Calculated properties

compound; case; functional; remark; result
an O vacancy with added H near the interface of amorphous SiO2 on amorphous InGaZnO4 (model 2); 6.6 Å into the amorphous InGaZnO4 from interface 1; r2SCAN; "one site in one model; a metastable level in HSE06; the glass itself may hold the carrier; the passivant doesn't stay bonded at the defect; the same calculation in HSE06 missed its lab check"; trap energy ET − EV for the +2/+1 transition, with respect to the a-InGaZnO4 valence band 0.96 eV
extra O atom at an interstitial site near the amorphous Al2O3/amorphous InGaZnO4 interface; 1.5 Å deep in the amorphous InGaZnO4 measured from interface #1, number of bonds: 1 to O for charge +2 e, 1 to Al and 1 to Ga for charge -2 e; r2SCAN; "one site in one model; a metastable level in HSE06; the glass itself may hold the carrier; includes a wider rearrangement of the stack; not converged with the cell's size; its depth differs with its charge; the same calculation in HSE06 missed its lab check"; trap energy ET − EV for the 0/-1 transition, with respect to the a-InGaZnO4 valence band 1.27 eV